the aqueous cleavage of the P-O bond of PO(OH)2-OSi(OH)3 (a cluster model of phosphosilicate glass) by water, 3 further explicit waters, in pure water, associative path
functional: PBE0-D3(BJ)/SMD//B3LYP-D4
remark: this method missed its lab check
Gibbs free energy of association of the separated reactants into the reactant complex at 25 °C: -33.6 kJ/mol
ΔG at 25 °C from the separated reactants to the first transition state (P–O bond formation with hydrogen transfer): 105.6 kJ/mol
Gibbs free energy of the first intermediate (adduct) relative to the separated reactants at 25 °C: 100.6 kJ/mol
G_rel of intermediate 2 (adduct, 25 °C, reference: reactants at infinite separation): 73.3 kJ/mol
ΔG(isolated reactants → TS3) at 25 °C with P-O bond breaking and H transfer in TS3: 100.8 kJ/mol
ΔG(separated reactants → product complex) at 25 °C: -13.2 kJ/mol

aqueous cleavage of the Si-N bond of SiF-NH at a corner of the cage Si4(NH)6, whose other corners bear H (a cluster model of silicon nitride) by water, 3 additional explicit water molecules, pure water, associative mechanism
functional: LC-ωPBE-D3(BJ)/SMD//B3LYP-D4
remark: this method missed its lab check
Gibbs free energy of association of the separated reactants into the reactant complex at 25 °C: 6.8 kJ/mol
G_rel of the 1st TS (Si–O formation with 3-fold H transfer, 25 °C, separated reactants as reference): 68.9 kJ/mol
Gibbs free energy of the first intermediate (adduct) relative to the separated reactants at 25 °C: -38.8 kJ/mol
G_rel of intermediate 2 (adduct, 25 °C, reference: reactants at infinite separation): -37.9 kJ/mol
ΔG(isolated reactants → transition state 2) for cleavage of the Si–N bond at 25 °C: -26.9 kJ/mol
ΔG(separated reactants → product complex) at 25 °C: -99.0 kJ/mol

Hf–O bond cleavage in Hf(OH)₃-OHf(OH)₃ (a cluster model of HfO₂) by Cl⁻ in aqueous solution, 3 extra explicit H2O, [etchant] = 1 M, incoming ligand coordinates to the metal first
functional: PBE0-D3(BJ)/SMD//B3LYP-D4
remark: this method missed its lab check; includes the metal's uptake of water; the metal may hold too few waters; forms with a further bridge, which can be much lower, were left out
Gibbs free energy of association of the separated reactants into the reactant complex at 25 °C: -62.8 kJ/mol
Gibbs energy of activation Δ‡G for TS1 measured from the isolated reactants (formation of the Hf-Cl bond, 25 °C): -35.4 kJ/mol
Gibbs energy with respect to the infinitely separated reactants of the intermediate with the bond intact and a new group other than water coordinated to the metal at 25 °C: -76.8 kJ/mol
ΔG(isolated reactants → transition state 2) for cleavage of the Hf–O bond at 25 °C: -20.3 kJ/mol
ΔG(separated reactants → product complex) at 25 °C: -30.6 kJ/mol

aqueous cleavage of the Si-O bond of Si(OPO(OH)2)(OSiH3)2-OSiH3 (a cluster model of SiO2) by water (helped by H3PO4), associative attack at 1 molar etchant, with 3 more water molecules included explicitly
functional: LC-ωPBE-D3(BJ)/SMD//B3LYP-D4
remark: this method missed its lab check
Gibbs free energy of association of the separated reactants into the reactant complex at 25 °C: -9.7 kJ/mol
Gibbs energy of activation Δ‡G for TS1 measured from the isolated reactants (formation of the Si-O bond, 25 °C): 36.9 kJ/mol
Gibbs free energy of the first intermediate (adduct) relative to the separated reactants at 25 °C: 34.1 kJ/mol
relative Gibbs energy of TS2 (2 H transfers, 25 °C, separated reactants = 0): 34.8 kJ/mol
G_rel of intermediate 2 (adduct, 25 °C, reference: reactants at infinite separation): 25.6 kJ/mol
Gibbs free energy change for forming the third intermediate (adduct) from the isolated reactants at 25 °C: 32.3 kJ/mol

the aqueous cleavage of the Al-N bond of Al(OH)2(H2O)-NHAl(OH)2(H2O) (a cluster model of AlN) by HO2⁻ (keeping its O-O bond), 3 further explicit waters, etchant at 1 mol/L, a path on which the metal first binds the new group
functional: ωB97M-V/C-PCM//B3LYP-D4
remark: this method missed its lab check; includes the metal's uptake of water; the metal may hold too few waters; forms with a further bridge, which can be much lower, were left out
Gibbs free energy of association of the separated reactants into the reactant complex at 25 °C: -72.2 kJ/mol
G_rel of the 1st TS (Al–O formation with 2-fold H transfer, 25 °C, separated reactants as reference): -17.5 kJ/mol
Gibbs energy with respect to the infinitely separated reactants of the intermediate with the bond intact and a new group other than water coordinated to the metal at 25 °C: -60.2 kJ/mol
ΔG(isolated reactants → transition state 2) for cleavage of the Al–N bond at 25 °C: -12.3 kJ/mol
ΔG(separated reactants → product complex) at 25 °C: -98.4 kJ/mol

the aqueous cleavage of the Si-N bond of Si(OSi(OH)3)(OH)2-NHSiH3 (a cluster model of nitride with silica on it) by HF, 3 further explicit waters, etchant at 1 mol/L, associative path
functional: ωB97M-V/SMD//B3LYP-D4
remark: this method missed its lab check
Gibbs free energy of association of the separated reactants into the reactant complex at 25 °C: 21.1 kJ/mol
Gibbs energy of activation Δ‡G for TS1 measured from the isolated reactants (formation of the Si-F bond, 25 °C): 36.2 kJ/mol
relative Gibbs energy of the intermediate adduct (25 °C, separated reactants taken as zero): -18.2 kJ/mol
ΔG(isolated reactants → transition state 2) for cleavage of the Si–N bond at 25 °C: -6.7 kJ/mol
ΔG(separated reactants → product complex) at 25 °C: -36.3 kJ/mol

SiF₃-OB(OH)₂ + HF reaction in water (Si–O cleavage, borosilicate glass cluster model), associative attack at 1 molar etchant, with 3 more water molecules included explicitly
functional: PBE0-D3(BJ)/SMD//B3LYP-D4
remark: this method missed its lab check
Gibbs free energy of association of the separated reactants into the reactant complex at 25 °C: 26.3 kJ/mol
ΔG at 25 °C from the separated reactants to the first transition state (Si–F bond formation with hydrogen transfer): 33.2 kJ/mol
Gibbs free energy of the first intermediate (adduct) relative to the separated reactants at 25 °C: -4.4 kJ/mol
free energy of the Si–O bond-forming/H-transfer transition state TS2 at 25 °C relative to the reactants at infinite separation: 28.8 kJ/mol
G_rel of intermediate 2 (adduct, 25 °C, reference: reactants at infinite separation): 9.7 kJ/mol
Gibbs free energy change for forming the third intermediate (adduct) from the isolated reactants at 25 °C: 0.0 kJ/mol

Ge(OGeH₃)(OH)₂–OGeH₃ + H2O (aqueous Ge–O cleavage, GeO₂ cluster model), 3 additional explicit water molecules, pure water, associative mechanism
functional: LC-ωPBE-D3(BJ)/SMD//B3LYP-D4
remark: this method missed its lab check
Gibbs free energy of association of the separated reactants into the reactant complex at 25 °C: 15.5 kJ/mol
Gibbs free energy of the first intermediate (adduct) relative to the separated reactants at 25 °C: 37.6 kJ/mol
G_rel of intermediate 2 (adduct, 25 °C, reference: reactants at infinite separation): 67.4 kJ/mol
Gibbs free energy change for forming the third intermediate (adduct) from the isolated reactants at 25 °C: 38.6 kJ/mol
G(TS4) − G(separated reactants) for Ge-O cleavage at 25 °C: 42.3 kJ/mol
ΔG(separated reactants → product complex) at 25 °C: 17.8 kJ/mol

Si(CH₃)₂F–OSiH₃ + H₃O⁺(aq) (Si–O acid hydrolysis, low-k OSG cluster model), associative attack at 1 molar etchant, with 3 more water molecules included explicitly
functional: LC-ωPBE-D3(BJ)/SMD//B3LYP-D4
remark: this method missed its lab check; probably too high, as the hydronium must stay beside the bond
Gibbs free energy of association of the separated reactants into the reactant complex at 25 °C: 34.9 kJ/mol
G_rel of the 1st TS (Si–O formation with 2-fold H transfer, 25 °C, separated reactants as reference): 100.1 kJ/mol
ΔG(separated reactants → product complex) at 25 °C: 56.3 kJ/mol

cleavage of the Si–O bond by HF in water for the Si(OSiH₃)F₂-OSiH₃ cluster model of SiO₂, associative attack at 1 molar etchant, with 4 more water molecules included explicitly
functional: LC-ωPBE-D3(BJ)/SMD//B3LYP-D4
remark: this method missed its lab check
Gibbs free energy of association of the separated reactants into the reactant complex at 25 °C: 29.7 kJ/mol
Gibbs energy of activation Δ‡G for TS1 measured from the isolated reactants (formation of the Si-F bond, 25 °C): 39.4 kJ/mol
Gibbs free energy of the first intermediate (adduct) relative to the separated reactants at 25 °C: 18.1 kJ/mol
Gibbs free energy change ΔG on going from the separated reactants to the second TS (Si–O bond formation) at 25 °C: 48.2 kJ/mol
G_rel of intermediate 2 (adduct, 25 °C, reference: reactants at infinite separation): 42.3 kJ/mol
Gibbs free energy change for forming the third intermediate (adduct) from the isolated reactants at 25 °C: 30.8 kJ/mol

aqueous cleavage of the Si-O bond of Si(OPO(OH)2)(OSiH3)2-OSiH3 (a cluster model of SiO2) by F⁻, associative attack at 1 molar etchant, with 3 more water molecules included explicitly
functional: ωB97M-V/C-PCM//B3LYP-D4
remark: this method missed its lab check
Gibbs free energy of association of the separated reactants into the reactant complex at 25 °C: -23.6 kJ/mol
ΔG at 25 °C from the separated reactants to the first transition state (Si–F bond formation with hydrogen transfer): -10.4 kJ/mol
relative Gibbs energy of the intermediate adduct (25 °C, separated reactants taken as zero): -30.1 kJ/mol
G_rel of transition state 2 (H transfer and Si–O bond rupture, 25 °C, zero at the isolated reactants): -11.6 kJ/mol
ΔG(separated reactants → product complex) at 25 °C: -16.4 kJ/mol

hydrolytic B-O cleavage of BF₂-OSi(OH)₃ (a cluster representing borosilicate glass) by aqueous acid (H₃O⁺), associative attack at 1 molar etchant, with 3 more water molecules included explicitly
functional: ωB97M-V/C-PCM//B3LYP-D4
remark: this method missed its lab check; probably too high, as the hydronium must stay beside the bond
Gibbs free energy of association of the separated reactants into the reactant complex at 25 °C: 36.8 kJ/mol
ΔG at 25 °C from the separated reactants to the first transition state (B–O bond formation with hydrogen transfer): 33.0 kJ/mol
Gibbs free energy of the first intermediate (adduct) relative to the separated reactants at 25 °C: 20.2 kJ/mol
G_rel of intermediate 2 (adduct, 25 °C, reference: reactants at infinite separation): 22.8 kJ/mol
ΔG(separated reactants → product complex) at 25 °C: 31.5 kJ/mol